Computed values

[PBEsol] PbSi3 in No. 10: volume per atom = 24.0 Å³/atom
[PBE] TiNbCl6 in No. 225, at 4 GPa: volume per atom = 26.5 Å³/atom
[PBEsol] β-germanium nitride, -0.75% biaxial strain in the (0001) plane: volume per atom = 12.2 Å³/atom
[PBEsol] Hf3Ge3N8 in No. 146: volume per atom = 13.3 Å³/atom
[Stillinger-Weber (force field)] Cd5ZnS6 in P3m1, +1% biaxial strain in the (0001) plane: volume per atom = 24.2 Å³/atom
[revPBE] YSc2InN4 in No. 99, at 2.5 GPa: volume per atom = 12.7 Å³/atom
[LDA] TiAu4 in No. 87: volume per atom = 16.3 Å³/atom
[PBE] Na2KS3 in No. 38, +1.5% uniaxial strain along [100]: volume per atom = 26.0 Å³/atom
[PBEsol] Zn4SeSTe2 in No. 10: volume per atom = 19.8 Å³/atom
[PBEsol] ScAu2 in I4/mmm: volume per atom = 17.8 Å³/atom
[PBE] tetranickel nitride in No. 166: volume per atom = 10.1 Å³/atom
[PBEsol] HfZr2V2N5 in No. 166, +3% biaxial strain in the (11-20) plane: volume per atom = 10.8 Å³/atom